Calculated properties

1. ZrRuPtZn (F-43m): r2SCAN minimum ruthenium–zinc bond distance d_min 2.73 Å, minimum zirconium–platinum bond distance d_min 2.73 Å, minimum zirconium–ruthenium bond distance d_min 2.73 Å
2. K2Ga2As2O (C2/m): r2SCAN principal component of the electric field gradient at the potassium site 0.39 ×10²¹ V/m², asymmetry parameter of the electric field gradient at K 0.85, K quadrupolar coupling magnitude 0.562 MHz, highest ν_NQR(K) 0.313 MHz, principal component of the electric field gradient at the gallium site 2.04 ×10²¹ V/m², asymmetry parameter of the electric field gradient at Ga 0.29
3. C4H4O4 (Pc): r²SCAN+rVV10 C11 21.0 GPa, C12 5.7 GPa, C13 13.5 GPa, C22 85.8 GPa, C23 13.3 GPa, C33 28.2 GPa
4. ordered Cr2Se1.5S1.5 (R3): HSE06 computed minimum direct band gap 1.25 eV